Calculated properties

- In2Pd4ZrHf in P-6m2, hexagonal: r2SCAN meta-GGA In 5s PDOS per atom integrated over occupied states 1.2, In 5s-band center vs. E_F (occupied states) -6.18 eV, In 5p PDOS per atom integrated over occupied states 2.3, In 5p-band center vs. E_F (occupied states) -2.91 eV
- Ga3Pd4La2 in Cmce, orthorhombic: r2SCAN meta-GGA La 5d PDOS per atom integrated over occupied states 2.1, La 5d-band center vs. E_F (occupied states) -2.69 eV, La 4f PDOS per atom integrated over occupied states 0.2, La 4f-band center vs. E_F (occupied states) -2.19 eV, Pd 4d PDOS per atom integrated over occupied states 9.2, Pd 4d-band center vs. E_F (occupied states) -3.47 eV
- ZnIrFeTa in F-43m, cubic: r2SCAN meta-GGA Zn 3d PDOS per atom integrated over occupied states 9.9, Zn 3d-band center vs. E_F (occupied states) -7.31 eV
- C30H32Cl2Cu2N6O2S2 in C2/m: r2SCAN+rVV10 C 2p PDOS per atom integrated over occupied states 2.6, C 2p-band center vs. VBM (occupied states) -6.50 eV, O 2p PDOS per atom integrated over occupied states 4.8, O 2p-band center vs. VBM (occupied states) -4.20 eV, S 3p PDOS per atom integrated over occupied states 2.6, S 3p-band center vs. VBM (occupied states) -6.21 eV
- C13H11ClF2N2O3 in P-1, triclinic: r2SCAN+rVV10 N 2p PDOS per atom integrated over occupied states 3.6, N 2p-band center vs. VBM (occupied states) -3.72 eV, Cl 3p PDOS per atom integrated over occupied states 5.0, Cl 3p-band center vs. VBM (occupied states) -3.20 eV, F 2p PDOS per atom integrated over occupied states 5.2, F 2p-band center vs. VBM (occupied states) -5.86 eV
- C16H36Cu2F12N6O4P2 in P-1, triclinic: r2SCAN+rVV10 F 2p PDOS per atom integrated over occupied states 5.4, F 2p-band center vs. VBM (occupied states) -5.83 eV
- C8H7Co2O6P in Cc, monoclinic: r2SCAN+rVV10 P 3p PDOS per atom integrated over occupied states 1.2, P 3p-band center vs. VBM (occupied states) -6.79 eV, O 2p PDOS per atom integrated over occupied states 5.0, O 2p-band center vs. VBM (occupied states) -5.00 eV
- AgAlSi2O6 in C2/c: r2SCAN meta-GGA O 2p PDOS per atom integrated over occupied states 5.2, O 2p-band center vs. VBM (occupied states) -3.92 eV
- Sn2ZnCdAs4 in I-4, tetragonal: r2SCAN+rVV10 Cd 4d PDOS per atom integrated over occupied states 10, Cd 4d-band center vs. VBM (occupied states) -8.49 eV, Zn 3d PDOS per atom integrated over occupied states 10, Zn 3d-band center vs. VBM (occupied states) -6.99 eV, Sn 5s PDOS per atom integrated over occupied states 1.3, Sn 5s-band center vs. VBM (occupied states) -8.08 eV
- VZnSF5 in P-1, triclinic: r2SCAN+U F 2p PDOS per atom integrated over occupied states 5.6, F 2p-band center vs. VBM (occupied states) -4.87 eV
- Bi2ZnCaNa2 in Pmc21, orthorhombic: r2SCAN+rVV10 Zn 3d PDOS per atom integrated over occupied states 10, Zn 3d-band center vs. E_F (occupied states) -7.46 eV, Bi 6s PDOS per atom integrated over occupied states 1.8, Bi 6s-band center vs. E_F (occupied states) -10.75 eV, Bi 6p PDOS per atom integrated over occupied states 4.7, Bi 6p-band center vs. E_F (occupied states) -2.00 eV
- Pu2InBr6 in P-31m, trigonal: r2SCAN+U In 5s PDOS per atom integrated over occupied states 1.9, In 5s-band center vs. VBM (occupied states) -4.35 eV, In 5p PDOS per atom integrated over occupied states 0.7, Pu 6d PDOS per atom integrated over occupied states 1.6, Pu 5f PDOS per atom integrated over occupied states 5.6, Pu 5f-band center vs. VBM (occupied states) -1.31 eV
- Sn2La2Sr in P4/mbm, tetragonal: r2SCAN meta-GGA La 5d PDOS per atom integrated over occupied states 2.2, La 5d-band center vs. E_F (occupied states) -1.37 eV, La 4f PDOS per atom integrated over occupied states 0.1, La 4f-band center vs. E_F (occupied states) -1.10 eV, Sn 5s PDOS per atom integrated over occupied states 1.4, Sn 5s-band center vs. E_F (occupied states) -7.14 eV
- Th2CmO6 in P-3m1: r2SCAN meta-GGA per-atom curium 5f orbital population (occupied states) 6.8, occupied Cm 5f band center relative to the Fermi level -1.83 eV, O 2p PDOS per atom integrated over occupied states 4.7, O 2p-band center vs. E_F (occupied states) -2.29 eV
- ThInCsBr6 in P-31c, trigonal: r2SCAN+rVV10 Cs 5p PDOS per atom integrated over occupied states 6.0, Cs 5p-band center vs. VBM (occupied states) -7.32 eV, In 5s PDOS per atom integrated over occupied states 2.0, In 5s-band center vs. VBM (occupied states) -2.16 eV, In 5p PDOS per atom integrated over occupied states 0.7, Th 6d PDOS per atom integrated over occupied states 2.1
- LaY3N4 in P2/c: r2SCAN meta-GGA N 2p PDOS per atom integrated over occupied states 4.1, N 2p-band center vs. VBM (occupied states) -1.48 eV
- LaRuCu in Imma: r2SCAN meta-GGA La 5d PDOS per atom integrated over occupied states 2.4, La 5d-band center vs. E_F (occupied states) -2.60 eV, La 4f PDOS per atom integrated over occupied states 0.2, La 4f-band center vs. E_F (occupied states) -1.88 eV, Ru 4d PDOS per atom integrated over occupied states 7.4, Ru 4d-band center vs. E_F (occupied states) -2.15 eV
- InCuCl4 in I-4, tetragonal: r2SCAN+rVV10 Cu 3d PDOS per atom integrated over occupied states 9.8, Cu 3d-band center vs. VBM (occupied states) -0.39 eV, In 5s PDOS per atom integrated over occupied states 0.8, In 5s-band center vs. VBM (occupied states) -8.18 eV, In 5p PDOS per atom integrated over occupied states 1.4, Cl 3p PDOS per atom integrated over occupied states 5.4
- Ti2Mn2IrPtAl2 in P-4m2: r2SCAN meta-GGA Ti 3d PDOS per atom integrated over occupied states 2.9, Ti 3d-band center vs. E_F (occupied states) -2.66 eV, Mn 3d PDOS per atom integrated over occupied states 5.9, Mn 3d-band center vs. E_F (occupied states) -2.17 eV, Ir 5d PDOS per atom integrated over occupied states 8.0, Ir 5d-band center vs. E_F (occupied states) -4.02 eV
- BiPd4Mg in C2/m, monoclinic: r2SCAN meta-GGA Pd 4d PDOS per atom integrated over occupied states 9.5, Pd 4d-band center vs. E_F (occupied states) -2.60 eV, Bi 6s PDOS per atom integrated over occupied states 1.7, Bi 6s-band center vs. E_F (occupied states) -11.32 eV, Bi 6p PDOS per atom integrated over occupied states 3.3, Bi 6p-band center vs. E_F (occupied states) -4.06 eV
- β-sodium metaaluminate: r2SCAN meta-GGA Al 3p PDOS per atom integrated over occupied states 0.7, Al 3p-band center vs. VBM (occupied states) -2.65 eV, O 2p PDOS per atom integrated over occupied states 5.3, O 2p-band center vs. VBM (occupied states) -1.63 eV
- Ta2Ir2SnSi in Pm: r2SCAN meta-GGA Sn 5p PDOS per atom integrated over occupied states 3.0, Sn 5p-band center vs. VBM (occupied states) -3.12 eV, Si 3p PDOS per atom integrated over occupied states 3.0, Si 3p-band center vs. VBM (occupied states) -3.18 eV
- Ba2MgMo4P8O28 in P1, triclinic: r2SCAN+U O 2p PDOS per atom integrated over occupied states 4.9, O 2p-band center vs. VBM (occupied states) -5.19 eV
- NaBiCd2F8 in I4/mmm: r2SCAN meta-GGA F 2p PDOS per atom integrated over occupied states 5.7, F 2p-band center vs. VBM (occupied states) -2.54 eV